Relaxed structures from a DFT study of the aqueous cleavage of the Ge-O bond of GeF3-OGe(OH)3 (a cluster model of GeO2) by HF2⁻; 3 further explicit waters

They can include metastable forms and fragments. Learned potentials proposed many of the starting structures.

An intermediate (5 F, 2 Ge, 10 H and 7 O atoms, charge -1, singlet), relaxed in B3LYP-D4 in a continuum of water:
24
pbc="F F F"
O 1.372 1.965 -0.173
Ge -0.137 1.633 0.677
O 0.097 1.252 2.384
O -1.207 3.032 0.638
O -0.96 0.177 -0.039
Ge -1.589 -0.021 -1.884
F -3.247 0.499 -1.361
F 0.113 -0.545 -2.357
F -1.092 1.729 -2.062
F -1.987 -1.745 -1.498
F -2.114 -0.153 -3.607
O 2.209 -0.6 -0.641
O 1.61 -1.07 2.025
O -0.928 -1.848 1.496
H 1.842 1.115 -0.367
H 0.689 0.466 2.458
H -1.493 3.221 -0.273
H -0.992 -0.668 0.563
H 1.477 -0.718 -1.288
H 2.332 -1.458 2.541
H 1.944 -0.973 1.101
H -0.977 -2.667 0.979
H 3.023 -0.85 -1.104
H 0.014 -1.771 1.789
